Simulation summary

r²SCAN-D4//ωB97X-D3(BJ) predicts that gaseous SiF3(OH) (name: trifluoro(hydroxy)silane) (remark: not checked against measurements; the ion is at best metastable) has an adiabatic electron affinity of -0.49 eV and an anion vertical detachment energy of 2.08 eV.
r²SCAN predicts that polar orthorhombic (Pca21) Hf₀.₅Zr₀.₅O₂ with La on 3.12% of the cation sites and Ta on 3.12% of the cation sites (stress-free, one quasi-random Hf15Zr15LaTaO64 cell) (remark: not checked against measurements) has a lattice constant a of 5.282 Å, a lattice constant b of 5.069 Å and a lattice constant c of 5.096 Å.
one-shot HSE06 on r²SCAN+rVV10 orbitals and geometries predicts that a Pca2_1 ZrO₂ (011) slab in vacuum (8 cation layers) (polar axis c, with 1 × (3 O replaced by 2 N) on each face per 38 Å² cell) (remark: not checked against measurements; includes the effect of the field from its faces' net charge; it may have no barrier to the lower form; rough, as the bare film leaves this phase; only metastable) has an energy change from the bare film (per 3 O replaced by 2 N, taking up NH3 and giving off H2O, negative if favorable) of 4.791 eV.
LAK ΔSCF on r²SCAN geometries gives an In atom (neighbours O at 2.11, 2.12, 2.12, 2.14 and 2.29 Å; nearest metal Zn at 2.93 Å) in a-InGaZnO₄ at a low density of 5.24 g/cm³ (defect-free, quenched sample 1) (remark: not checked against measurements; a learned potential made the glass) a core-level In 3d binding-energy shift (relative to its element's mean in the defect-free film) of -0.03 eV.
transition-state theory on r²SCAN+rVV10 gives the reaction C3H8(g) → CH(CH3)2* + H* (dissociative adsorption) at two neighbouring top atoms (bare C and bare C) on 4H-SiC(0001̄) with all other sites capped by H (0.98 nm² cell) (remark: this method missed its lab check on barriers; a lower path may exist; a spin crossing wasn't calculated) a log10 of the rate of crossing the barrier in s⁻¹ (from the gas at 1 Torr, per free site, 1100 °C) of 2.3, a log10 of the rate of crossing the barrier in s⁻¹ (from the gas at 1 Torr, per free site, 1350 °C) of 2.5 and a log10 of the rate of crossing the barrier in s⁻¹ (from the gas at 1 Torr, per free site, 1600 °C) of 2.6.
r²SCAN predicts that interstitial Zn in amorphous AlN (mean over cells' lowest sites) (remark: not checked against measurements; a learned potential made the glass) has a transition level above valence band (+2/0) of 1.30 eV.
r²SCAN+rVV10 predicts that the reaction O-H* + MoOF4 → O-MoF4(OH)* on methylated a-SiO₂ representing SiOCH, with surface densities of 2.8 nm⁻² for Si-CH₃ and 1.4 nm⁻² for OH (1.45 nm² cell) (remark: an unconfirmed saddle; one patch of a glass that a learned potential made; the slab may have a lower form) has a lower bound on the transition state's imaginary frequency of 1296 cm-1.
r²SCAN predicts that a complex of a substitutional B impurity at the Y site and an Y vacancy defect in C-type yttrium oxide (in the lowest form on its migration path) (remark: a rival form or path lies close; not checked against measurements) has a lowest principal value of the elastic dipole (positive if it expands the crystal) (charge -3, Fermi level at the valence band top) of -3.9 eV, a middle principal value of the elastic dipole (positive if it expands the crystal) (charge -3, Fermi level at the valence band top) of 2.9 eV and a highest principal value of the elastic dipole (positive if it expands the crystal) (charge -3, Fermi level at the valence band top) of 21.5 eV.
r²SCAN+rVV10 predicts that a Ge atom (bonded to 4 O) of gaseous tetramethoxygermane (Ge(OMe)4) (isolated molecule) has a bond length Ge-O of 1.75 Å.
r²SCAN+rVV10//rev-vdW-DF2 predicts that CH₃CHCHC* → CH₃CCHC* + H* on Ru(101̄5) (remark: not checked against measurements) has a reaction energy (each species adsorbed separately) of -0.45 eV.
r²SCAN with HSE06 band edges predicts that an interstitial Ag atom in monoclinic hafnium oxide (in the growth that favours it most, with chemical potentials relative to the elements of 0 eV for Ag) (remark: a lower state may be missing; not checked against measurements) has a formation energy with Fermi level at valence band top (charge +2) of 0.03 eV, a formation energy with Fermi level at valence band top (charge +1) of 1.64 eV, a formation energy with Fermi level at valence band top (charge 0) of 6.46 eV, a formation energy with Fermi level at valence band top (charge -1) of 10.94 eV and a formation energy with Fermi level in mid gap of 4.48 eV.
r²SCAN predicts that D022 titanium trialuminide [I4/mmm, #139] (D022 structure) (remark: not checked against measurements) has a Fermi surface area summed over both spins of 21.4 Å⁻², a mean Fermi velocity of 5.70 ×10⁵ m/s and a density of states at the Fermi level of 0.394 states/(eV atom).
HSE06 gives an interstitial B atom in C40 molybdenum disilicide a distance from the B atom to its nearest neighbour, Si (charge +3) of 1.98 Å, a distance from the B atom to its nearest neighbour, Si (charge +2) of 1.97 Å, a distance from the B atom to its nearest neighbour, Si (charge +1) of 1.91 Å and a distance from the B atom to its nearest neighbour, Si (charge -1) of 1.86 Å.
r²SCAN predicts that an In atom (bonded to 6 O; 3.98 Å from the defect) at an O vacancy (charge 0; the missing O was bonded to 1 In and 2 Ga; nearest metals Ga at 1.3 Å, Ga at 1.6 Å, In at 2.2 Å, In at 3.4 Å and Ga at 3.4 Å) in amorphous In-Ga-Zn-O (In:Ga:Zn = 1:4:1) (remark: not checked against measurements; a learned potential made the glass; with the core hole its sign may differ) has an initial-state In 1s binding-energy shift (relative to its element's mean in the defect-free film) of -0.39 eV and an initial-state In 1s binding-energy shift (relative to the same atom without the defect) of 0.04 eV.
rev-vdW-DF2 predicts that SiH₃SiH₂SiH₂ adsorbed on the Ni/Si termination of NiSi(111) has a net Bader charge on the adsorbate of 0.00 e, a work function change on adsorption (one adsorbate per 1.16 nm²) of -0.28 eV and a highest harmonic wavenumber of the adsorbate of 2143 cm-1.
r²SCAN gives the Cu/TaN/Cu trilayer of fcc Cu(111) and Ta-terminated rock-salt TaN(111), 11 atomic planes thick (listed from the bottom up, matched at 13:9:13 surface cells, strained by up to 1.5%, each crystal's close-packed rows turned from the last one's by 14° then 14°, the two leads aligned) (remark: an idealized interface; a lower structure may exist) a net Bader charge per area of the lower Cu of -4.5 e/nm², a net Bader charge per area of the TaN of 8.9 e/nm² and a net Bader charge per area of the upper Cu of -4.5 e/nm².
r²SCAN gives V_O with NH added, near the amorphous Al₂O₃/amorphous InGa₃Zn₂O₈ interface (0.7 Å into the amorphous Al2O3 from interface 1) (remark: one site in one model; a lower structure may be missing; includes a wider rearrangement of the stack; not checked against measurements) a binding energy (positive if bound) relative to a free NH radical (charge +2 before and after) of 2.05 eV, a binding energy (positive if bound) relative to a free NH radical (Fermi level at the VBM of amorphous InGa3Zn2O8) of 2.05 eV, a binding energy (positive if bound) relative to a free NH radical (Fermi level at mid-gap of amorphous InGa3Zn2O8) of 2.81 eV and a binding energy (positive if bound) relative to a free NH radical (Fermi level at the CBM of amorphous InGa3Zn2O8) of 4.51 eV.
rev-vdW-DF2 gives an ordered monolayer of the sulfonic acid C8H18O3S (R-SO3H → RSO3* + H*, R = octyl, H* on a surface anion) on unmodified WO₃(001) in the monoclinic phase (1.84 molecules per nm², 1 per cell) (remark: protons moved, so the layer isn't quite the equation's product) a number of gauche bonds in the tails of 0 per cell, a mean number of bonds to the surface of 1 per molecule and a bond length from the molecule's O to the surface's W of 2.24 Å.
r²SCAN predicts that a substitutional Mg impurity at the Zr site in ordered Hf₀.₅Zr₀.₅O₂ [P1̄, #2] (an ordered alloy) has a distance from the Mg atom to its nearest neighbour, O (charge 0) of 2.05 Å, a displacement of the Mg atom from the lattice site (charge 0) of 0.24 Å, a distance from the Mg atom to its nearest neighbour, O (charge -1) of 2.01 Å and a displacement of the Mg atom from the lattice site (charge -1) of 0.18 Å.
HSE06//r²SCAN+rVV10 predicts that the removal of one surface atom as TiF4(g) on hydroxylated anatase-phase TiO₂(001), 4.7 terminal OH per nm², after adsorbing 4.7 HF per nm² (1.28 nm² cell) (remark: not checked against measurements; a rebuilt layer, which a real surface needn't reach; an upper bound) has a removal energy (at the easiest site found, with any ligands taken from the surface) of 2.74 eV.
r²SCAN-D4//ωB97X-D3(BJ) predicts that the gas-phase dissociative ionization e⁻ + AlH(SiMe3) → AlH + SiMe3⁺ + 2 e⁻ (remark: not checked against measurements) has a thermochemical threshold energy at 0 K of 7.98 eV.
scalar-relativistic MP2 gives the magnesium–cesium neutral-atom pair in isolation (lowest electronic state found, relative to the separate atoms) (remark: not checked against measurements) an interaction energy (1.8 Å apart) of 10.93 eV, an interaction energy (2 Å apart) of 6.575 eV, an interaction energy (2.2 Å apart) of 4.207 eV, an interaction energy (2.4 Å apart) of 2.813 eV, an interaction energy (2.6 Å apart) of 1.936 eV and an interaction energy (2.8 Å apart) of 1.267 eV.
r²SCAN+rVV10 gives a wurtzite Al₀.₇₅Y₀.₂₅N(0001) film sandwiched between Si-terminated NiSi₂(111) electrodes under short-circuit conditions (8 cation planes thick, ordered alloy with zigzag chains of the rarer cation, fluorite-type NiSi2 strained to fit the film, abrupt single-domain model, at the interface that the polarization points away from) (remark: not checked against measurements) an areal density of contacts from the film's N to the electrode's Si of 8.1 per nm², a shortest length of contacts from the film's N to the electrode's Si of 1.77 Å, a mean length of contacts from the film's N to the electrode's Si of 1.82 Å, an areal density of contacts from the film's Y to the electrode's Si of 2.7 per nm², a shortest length of contacts from the film's Y to the electrode's Si of 2.90 Å and a mean length of contacts from the film's Y to the electrode's Si of 2.90 Å.
HSE06 gives an O atom (bonded to 3 La at 2.30 to 2.35 Å; 6.3 Å into the amorphous La2O3 from the interface) in a stack of a-La₂O₃/a-HfO₂ stack (remark: one small model of the interface) an intrinsic-atomic-orbital (IAO) charge of O (ground state) of -0.69 e.
GGA-PBEsol gives Mg₄Rh₇As₆ [Im3̄m, #229] (r2SCAN structure) a product ρλ of resistivity and mean free path (constant mean free path) of 26.7 ×10⁻¹⁶ Ω m².
r²SCAN+rVV10 predicts that single Sn atom on a freestanding h-BN monolayer with a tetravacancy made by removing one nitrogen atom and its three nearest neighbours (where it lands) (remark: this method missed its lab check) has a distance from the sheet's mid-plane of 0.00 Å.
PBE0-D3(BJ)//ωB97X-D3(BJ) predicts that the removal of one bromine atom from an isolated CH₂Br molecule to leave CH₂ (remark: not checked against measurements) has a bond dissociation energy at 0 K of 3.46 eV.
RPBE//rev-vdW-DF2 gives CN(ads) on Al-terminated CuAl₂(001), θ phase (remark: the same calculation in rev-vdW-DF2 missed its lab check; the surface itself rearranges) a formation energy (against CH4(g), NH3(g) and H2(g)) of 2.54 eV.
rev-vdW-DF2//r²SCAN+rVV10 predicts that the reaction Sn* + 4 F* → Sn vacancy + SnF4(g) at a top Sn atom (originally bonded to 5 O and 1 F) on fluorinated rutile SnO₂(110) surface with F coverage of 9.3 nm⁻² (1.29 nm² cell) (remark: not checked against measurements; sensitive to the slab's thickness) has a desorption energy of the etch product of 4.69 eV.
HSE06 on r²SCAN+rVV10 geometries predicts that Ga-substituted m-phase Hf₀.₅Zr₀.₅O₂ (P21/c) with a Ga cation fraction of 6.25% and a compensating O-vacancy fraction of 1.56% (clamped to the polar phase's (111) plane at -2% biaxial strain, in its own lowest orientation, one quasi-random Hf15Zr15Ga2O63 cell) (remark: not checked against measurements; the monoclinic phase is strongly distorted) has a calculated band gap (counting any defect levels) of 5.49 eV.
optB88-vdW//r²SCAN+rVV10 gives the reaction F* + MoCl5 → Cl* + MoFCl4 on amorphous Si₃N₄ with 4.3 × 10¹⁴ F/cm² and 4.3 × 10¹⁴ NH/cm² (1.16 nm² cell) (remark: not checked against measurements; its edge-sharing tetrahedra may be unusually reactive; one patch of a glass that a learned potential made; the slab has a lower form) a reaction energy (from the separated reactants to the adsorbed products) of -0.20 eV, a reaction energy (from the separated reactants to the separated products) of 0.46 eV and a desorption energy of the gaseous product of 0.66 eV.
HISS gives a vacancy of Si in zinc-blende SiGe [F-43m] (an ordered alloy, net spin 3 μB at charge -1 and 2 μB at charge -2) (remark: the spin is unsure; this method missed its lab check) a transition level above valence band (-1/-2) of 1.16 eV and a transition level below conduction band (-1/-2) of 0.19 eV.